zincblende Al0.75Sc0.25N with 16.7% La cation substitution, unstressed, disorder represented by a single Al28Sc12La8N48 quasirandom cell by DFT (LDA) (remark: not checked against measurements) => energy relative to the wurtzite phase 76.7 meV per formula unit
zincblende Al0.67Sc0.33N with 4.17% Lu cation substitution, unstressed, disorder represented by a single Al30Sc16Lu2N48 quasirandom cell by DFT-PBEsol (remark: not checked against measurements) => energy relative to the wurtzite phase 116.1 meV per formula unit
GaN constrained to the flat-layered hexagonal structure with Sc (16.7% of total cations) progressively filling consecutive cation layers stacked along [0001], variable-cell relaxation to zero stress, Ga40Sc8N48 supercell by r2SCAN+rVV10 (remark: not checked against measurements) => energy relative to the wurtzite phase 360.2 meV per formula unit
layered hexagonal (held flat) AlN with Y on 4.17% of the cation sites, stress-free, one quasi-random Al46Y2N48 cell by DFT (LDA) (remark: not checked against measurements) => energy relative to the wurtzite phase 181.6 meV per formula unit
rock salt AlN with Li on 4.17% of the cation sites and V on 4.17% of the cation sites, stress-free, one quasi-random Al44Li2V2N48 cell by DFT (LDA) (remark: the same calculation in r2SCAN+rVV10 missed its lab check) => energy relative to the wurtzite phase 139.0 meV per formula unit
zincblende AlN with 16.7% Sb cation substitution, unstressed, disorder represented by a single Al40Sb8N48 quasirandom cell by HSE06 on r2SCAN+rVV10 geometries (remark: not checked against measurements) => energy relative to the wurtzite phase 22.2 meV per formula unit
rock-salt phase of Al0.75Sc0.25N containing 6.25 at.% Ca (cation basis) with a compensating N-site vacancy fraction of 2.08%, unstressed, disorder represented by a single Al33Sc12Ca3N47 quasirandom cell by DFT-PBEsol (remark: the same calculation in r2SCAN+rVV10 missed its lab check) => energy relative to the wurtzite phase 69.5 meV per formula unit
zincblende AlN with 4.17% Gd cation substitution, unstressed, disorder represented by a single Al46Gd2N48 quasirandom cell by DFT (r2SCAN) (remark: not checked against measurements) => energy relative to the wurtzite phase 54.8 meV per formula unit
h-BN-like GaN with 12.5% Ti and 4.17% compensating vacancies on the cation sublattice, constrained to be planar, unstressed, disorder represented by a single Ga40Ti6N48 quasirandom cell by DFT-PBEsol (remark: not checked against measurements) => energy relative to the wurtzite phase 315.6 meV per formula unit
GaN with 8.33% cation-site Y doping in the layered-hexagonal (h-BN-type) phase, layers held planar, unstressed, disorder represented by a single Ga44Y4N48 quasirandom cell by DFT-PBEsol (remark: not checked against measurements) => energy relative to the wurtzite phase 391.6 meV per formula unit
rock salt GaN with compensating vacancies on 2.08% of the cation sites and compensating vacancies on 2.08% of the N sites, variable-cell relaxation to zero stress, Ga47N47 supercell by HSE06 on r2SCAN+rVV10 geometries (remark: the same calculation in r2SCAN+rVV10 missed its lab check) => energy relative to the wurtzite phase 844.1 meV per formula unit
Ca/Hf co-doped rocksalt GaN with 25% Ca and 25% Hf on the cation sites, unstressed, disorder represented by a single Ga24Ca12Hf12N48 quasirandom cell by DFT (r2SCAN) (remark: the same calculation in r2SCAN+rVV10 missed its lab check) => energy relative to the wurtzite phase 168.3 meV per formula unit
layered hexagonal (held flat) GaN with Sc on 20.8% of the cation sites, stress-free, one quasi-random Ga38Sc10N48 cell by DFT-PBEsol (remark: not checked against measurements) => energy relative to the wurtzite phase 283.0 meV per formula unit
zinc blende Al0.75Sc0.25N with Gd on 2.08% of the cation sites, stress-free, one quasi-random Al35Sc12GdN48 cell by DFT (r2SCAN) (remark: not checked against measurements) => energy relative to the wurtzite phase 106.8 meV per formula unit
rock salt GaN with Mg on 25% of the cation sites and Zr on 25% of the cation sites, stress-free, one quasi-random Ga24Mg12Zr12N48 cell by DFT-PBEsol (remark: the same calculation in r2SCAN+rVV10 missed its lab check) => energy relative to the wurtzite phase 174.9 meV per formula unit
layered hexagonal Al0.75Sc0.25N (layers constrained to be planar) doped with 18.8% Zn on the cation sublattice and charge-compensated by 6.25% vacancies on the N sublattice, unstressed, disorder represented by a single Al27Sc12Zn9N45 quasirandom cell by DFT (r2SCAN) (remark: not checked against measurements) => energy relative to the wurtzite phase 58.0 meV per formula unit
rock salt Al0.75Sc0.25N with Ge on 6.25% of the cation sites and compensating vacancies on 2.08% of the cation sites, stress-free, one quasi-random Al32Sc12Ge3N48 cell by DFT-PBEsol (remark: the same calculation in r2SCAN+rVV10 missed its lab check) => energy relative to the wurtzite phase 97.9 meV per formula unit
zinc-blende-type GaN alloyed with Ca and Ta at cation fractions of 33.3% and 16.7%, respectively, unstressed, disorder represented by a single Ga24Ca16Ta8N48 quasirandom cell by DFT (LDA) (remark: not checked against measurements) => energy relative to the wurtzite phase 57.7 meV per formula unit
planar-constrained hexagonal h-ZnO with 8.33% of the cations replaced by Li and 8.33% by Ga, unstressed, disorder represented by a single Zn40Li4Ga4O48 quasirandom cell by DFT-PBEsol (remark: not checked against measurements) => energy relative to the wurtzite phase 84.1 meV per formula unit
layered hexagonal (held flat) GaN with Ca on 12.5% of the cation sites and compensating vacancies on 4.17% of the N sites, stress-free, one quasi-random Ga42Ca6N46 cell by DFT (r2SCAN) (remark: not checked against measurements) => energy relative to the wurtzite phase 346.4 meV per formula unit
zinc blende Zn0.67Mg0.33O with uncompensated vacancies on 6.25% of the O sites, stress-free, one quasi-random Zn32Mg16O45 cell by DFT (LDA) (remark: not checked against measurements) => energy relative to the wurtzite phase 24.6 meV per formula unit
zincblende Al0.83Sc0.17N with 8.33% Y cation substitution, unstressed, disorder represented by a single Al36Sc8Y4N48 quasirandom cell by DFT-PBEsol (remark: not checked against measurements) => energy relative to the wurtzite phase 85.6 meV per formula unit
Zn/Si co-doped rocksalt GaN with 4.17% Zn and 4.17% Si on the cation sites, unstressed, disorder represented by a single Ga44Zn2Si2N48 quasirandom cell by r2SCAN+rVV10 (remark: this method missed its lab check) => energy relative to the wurtzite phase 881.9 meV per formula unit
AlN with 41.7% cation-site Sc doping in the layered-hexagonal (h-BN-type) phase, layers held planar, unstressed, disorder represented by a single Al28Sc20N48 quasirandom cell by DFT (LDA) (remark: not checked against measurements) => energy relative to the wurtzite phase -4.0 meV per formula unit